Simulation summary

Compound, Space group, Method, Result
La4IrAg3, P4/mmm, r²SCAN, optical reflectivity R at 450 nm 47 %; optical reflectivity R at 550 nm 51 %; optical reflectivity R at 633 nm 43 %; optical reflectivity R at 650 nm 43 %
Mg2FeRuAs2, C2/m, r²SCAN, NN Fe–As separation 2.51 Å; NN Ru–As separation 2.54 Å; NN Mg–As separation 2.67 Å
tetragonal In1 Pt3 Si4 Sr2, "P4̄m2, No. 115", r²SCAN, unsigned quadrupole coupling constant (QCC) of In 163 MHz; highest nuclear quadrupole resonance frequency of indium 27.2 MHz
monoclinic Al3 B4 Np1 O12, "C2, No. 5", r²SCAN, NN B–O separation 1.36 Å; NN Al–O separation 1.84 Å; NN Np–O separation 2.37 Å
rhombohedral Na4 Pa3 Sc1 Te8, "R3̄m, No. 166", r2SCAN+rVV10, number of electrons in occupied 3d states per Sc atom 1.7; VBM-referenced center of mass of the occupied Sc 3d partial DOS -2.97 eV; number of electrons in occupied 6d states per Pa atom 2.7; number of electrons in occupied 5f states per Pa atom 1.9; VBM-referenced center of mass of the occupied Pa 5f partial DOS -0.76 eV; number of electrons in occupied 5s states per Te atom 1.7
cubic Ca1 O4 Sc2, "Fd3̄m, No. 227", HSE, theoretical Eg^dir 5.80 eV; theoretical electronic band gap Eg with SOC included 5.57 eV
monoclinic C₁₃H₁₃N₃OS, "P2₁, No. 4", r2SCAN+rVV10, ΔE(VB1–VB2) 0.04 eV
Ba2Cu5F14, C2/c, r²SCAN, modulus of rigidity 14.9 GPa; tensile modulus 41.3 GPa; Poisson ratio 0.39; D_calc 5.14 g/cm3; hydrostatic bulk modulus 59.6 GPa; universal anisotropic index 6.0
monoclinic La4 Se1 Sn1 Te2, "P2/m, No. 10", r2SCAN+rVV10, NN La–Se separation 3.12 Å; NN La–Sn separation 3.15 Å; NN La–Te separation 3.25 Å
orthorhombic La3 P2 Sb1, "Immm, No. 71", r2SCAN+rVV10, average Bader volume per La atom 23.1 Å^3; average Bader volume per Sb atom 41.6 Å^3; average Bader volume per P atom 34.5 Å^3
tetragonal La2 Ni3 Pd1 Si4, "P4̄m2, No. 115", r²SCAN, interband imaginary permittivity ε″ at 3 eV 11; interband imaginary permittivity ε″ at 5 eV 9.9
hexagonal Fe1 Ga1 Nd3 S7, "P6₃, No. 173", r²SCAN, mean combined spin moment of each Fe atom and the polarization it induces 3.89 μ_B